Simulation summary

[r2SCAN+rVV10] α-cristobalite SiO₂(101) with 4.9 single Si-OH groups per nm², reaction O-H* + SbCl3 → O-SbCl2* + HCl (first ligand exchange), surface cell area 1.63 nm²: interatomic distance of the newly created Sb-O bond in the reaction product = 1.95 angstrom